How well do first-principles methods describe BaMg3SiN4 (P-1)?

Band gap: calculated: HSE 3.16 eV; r²SCAN 2.45 eV | measured: 4.0 eV (approximate)